Simulation summary

Zr6N5 [I4/mmm] by r2SCAN with the coupling to phonons → γ (r2SCAN) 38.77 mJ/(mol K²)
LiLaMg2 [P4/nmm] by r2SCAN with the coupling to phonons → γ (r2SCAN) 3.71 mJ/(mol K²)
Sc3SiB5 [R32] by r2SCAN with the coupling to phonons → γ (r2SCAN) 7.39 mJ/(mol K²)
Nb6SiSb [F4_132] by r2SCAN with the coupling to phonons → γ (r2SCAN) 28.21 mJ/(mol K²)
Hf3Ti2TaN6 [R3m] by r2SCAN with the coupling to phonons → γ (r2SCAN) 13.74 mJ/(mol K²)
SrPt2B2C [I4/mmm] by r2SCAN with the coupling to phonons → γ (r2SCAN) 2.26 mJ/(mol K²)
TlCu4TeSe2 [P4/mmm] by r2SCAN with the coupling to phonons → γ (r2SCAN) 4.07 mJ/(mol K²)
Zr4Mo4GeSiC6 [P-6m2] by r2SCAN with the coupling to phonons → γ (r2SCAN) 46.62 mJ/(mol K²)
Ti4N3 [C2/m] by r2SCAN with the coupling to phonons → γ (r2SCAN) 11.53 mJ/(mol K²)
Y2PaRu2 [C2/c] by r2SCAN with the coupling to phonons → γ (r2SCAN) 32.23 mJ/(mol K²)
HfZr3N4 [Pm-3m] by r2SCAN with the coupling to phonons → γ (r2SCAN) 11.10 mJ/(mol K²)
Mg3B4O [R-3m] by r2SCAN with the coupling to phonons → γ (r2SCAN) 6.19 mJ/(mol K²)
NiBe2Al4 [Cmcm] by r2SCAN with the coupling to phonons → γ (r2SCAN) 6.14 mJ/(mol K²)
Sc3Bi2Se [Fddd] by r2SCAN with the coupling to phonons → γ (r2SCAN) 7.54 mJ/(mol K²)
Nb5C4N [P-3m1] by r2SCAN with the coupling to phonons → γ (r2SCAN) 9.38 mJ/(mol K²)
Sc6O5N [Pmmm] by r2SCAN with the coupling to phonons → γ (r2SCAN) 18.84 mJ/(mol K²)